DFT results

compound  symmetry  system  theory  remark  result
(131)-oriented CdS$_{2}$Y$_{4}$ surface  Cmcm  -  PBEsol  -  γ$_{surf}$ 1.07 J m-2
Ge$_{2}$STe$_{2}$  Fdd2  -  r²SCAN+rVV10, with faces that a learned potential relaxed and DFT didn't  -  nanoparticle formation energy ΔE$_{f}$ at a size of 5 nm, using slab models relaxed only with a machine-learned interatomic potential -0.063 eV per atom
Ge$_{3}$La$_{2}$Zn  Imm2  -  r2SCAN  -  magnetic moment per atom 0.00 μB/atom
(011)-oriented Ag$_{4}$Nd$_{3}$Sn$_{4}$ surface  Immm  -  r2SCAN  -  work function φ 3.83 eV
Ga$_{8}$Pd$_{16}$PoZr$_{7}$  Fm$\bar{3}$m  -  PBEsol  -  B$_{0}$ 155 GPa
Ta2Ni3Rh3  Pmmm  -  r2SCAN  -  Wulff shape elongation 1; equilibrium morphology flatness 1; mean surface energy of the equilibrium morphology 2.68 J m-2; nanoparticle formation energy (size 5 nm) -0.215 eV per atom; equilibrium crystal shape (ECS) sphericity Ψ 0.94
(110)-oriented Pt$_{3}$Si surface  Pnma  -  r2SCAN  -  work function φ 5.37 eV
Pt$_{2}$Sr$_{3}$  R$\bar{3}$  -  r2SCAN  -  theoretical band gap 0.00 eV
AlTaO4  C2/m  Zr on Ta's site  the study of a defect in DD-RSH-CAM (with r²SCAN's lattice and size correction)  -  E$_{C}$ − E$_{D}$ (DD-RSH-CAM) 6.25 eV; DD-RSH-CAM acceptor transition level of the defect relative to the valence band maximum 2.73 eV; DD-RSH-CAM depth of the defect's deepest level from the nearer band edge 2.73 eV
AsGaSZn  R3m  -  HSE06  -  theoretical min. direct gap 1.84 eV; density 4.66 g/cm3; signed distance to the hull of all other phases (positive above) 39 meV per atom
Cu$_{5}$InY$_{12}$  Immm  -  PBEsol  -  magnetic moment per atom 0.00 μB/atom
C$_{3}$NbTa$_{2}$  Immm  -  r2SCAN  -  Wulff shape elongation 1; equilibrium morphology flatness 1.01; mean surface energy of the equilibrium morphology 1.672 J m-2; nanoparticle formation energy (size 5 nm) -0.501 eV per atom; equilibrium crystal shape (ECS) sphericity Ψ 0.81
Cu$_{9}$Si  Cmmm  -  r2SCAN  -  density 8.66 g/cm3; signed distance to the hull of all other phases (positive above) 20 meV per atom; E$_{coh}$ 3.99 eV per atom; total density of states (TDOS) at E$_{F}$ 0.29 per eV per atom
Ca$_{26}$CuF$_{54}$  Immm  -  r2SCAN  the magnetic order is undecided  magnetic moment per atom 0.01 μB/atom
(310)-oriented BHfRu$_{3}$ surface  Pm$\bar{3}$m  -  r2SCAN  -  work function φ 4.43 eV
inverse perovskite InLa$_{3}$N  -  -  r²SCAN+rVV10  -  G 47 GPa; modulus of elasticity 115 GPa
In$_{2}$Mg$_{2}$Te$_{5}$  C2  -  r2SCAN  -  B$_{0}$ 24 GPa
(331)-oriented GaLi$_{2}$Pt surface  F$\bar{4}$3m  -  r2SCAN  -  γ$_{surf}$ 0.96 J m-2
(13$\bar{3}$)-oriented CdHg$_{2}$S$_{3}$ surface  Cc  -  r²SCAN+rVV10  -  γ$_{surf}$ 0.44 J m-2
Rh2ZrGa  I4/mmm  (100) surface  r2SCAN  -  γ$_{surf}$ 2.02 J m-2
Lu$_{7}$MnO$_{32}$Y$_{8}$  P1  -  r2SCAN  the magnetic order is undecided  magnetic moment per atom 0.08 μB/atom
Ga$_{5}$Ni$_{2}$Sr  Immm  -  r2SCAN  -  G 52 GPa; modulus of elasticity 127 GPa
Cu2ZnGeSe2S2  Pmn21  -  HSE06  -  ΔH$_{f}$ -0.54 eV per atom
K3PdHg2  Immm  -  r2SCAN  -  G 4 GPa; modulus of elasticity 10 GPa